At the r2SCAN+rVV10 level, a surface O atom (bonded to 2 Hf, and to Al of the adsorbate; 0.7 Å below the adsorbate-free surface's top heavy atom) beside the adsorbed product of the step O-AlMeCl* + H2O → O-AlCl(OH)* + CH4 (earlier: AlMe2Cl monomer binds at O-H and loses Me as CH4) on hydroxylated m-HfO₂(-111) with terminal and bridging OH coverages of 2.3 and 2.3 nm⁻² (coverage 0.76 per nm²) (remark: the product may have lower forms) shows a shortest O–Hf bond of 2.03 angstrom, a longest O–Hf bond of 2.19 angstrom and a r(O_surf–Al_ads) of 1.73 angstrom.